Crystal  Space group  System  Method  Remark  ²⁹Si a_iso [MHz]  Anisotropic ²⁹Si hyperfine constant b (A∥ = a + 2b) [MHz]
Si  -  pair made of hydrogen at an interstitial site and a substitutional zinc impurity, charge 0, spin 1/2, about C1 symmetry, nucleus: Si with 3 Si at 2.32 to 2.36 Å and 1 Zn at 2.37 Å, 4.0 Å from the atom with the most spin  DD-PBE0 on HSE06 geometries  probably depends on the cell's size; the isotropic part lacks core polarization  -27.1  -14.9
α-quartz SiO2  P3221  C on Si's site, charge +1, spin 1/2, about C1 symmetry, nucleus: Si with 4 O at 1.61 to 1.62 Å, 3.49 Å from the atom with the most spin  r2SCAN on HSE06 geometries  the isotropic part lacks core polarization  2.46  -0.50
4H-SiC  -  iron at an interstitial site, 4H polytype, charge 0, spin 1, about C3v symmetry, nucleus: Si with 4 C at 1.87 to 1.94 Å and 1 Fe at 2.33 Å, 2.33 Å from the atom with the most spin, mean of 3 alike  PBEsol on HSE06 geometries  the isotropic part lacks core polarization  0.59  -1.53
β-Si3N4  P63/m  Ga on Si's site, charge 0, spin 1/2, about Cs symmetry, nucleus: Si with 4 N at 1.72 to 1.77 Å, 1.77 Å from the atom with the most spin, mean of 2 alike  r2SCAN on HSE06 geometries  the isotropic part lacks core polarization  23.8  0.22